Formula & Functional & Remark & Breaking Mo-O bond distance at the TS [angstrom] & Magnitude of the imaginary frequency at the transition state in the rigid-slab approximation [cm^-1] & net atomic Bader charges summed over the adsorbate in the transition state [e] & ZPE difference between transition state and initial state [eV] \\
\hline
the reaction MoOF4* → MoF4* + O* on Mo(111) & rev-vdW-DF2 & it probably has a faster way to split; a reactant or product has no intact minimum; further bonds break past the saddle & 2.81 & 219 & -2.30 & -0.04 \\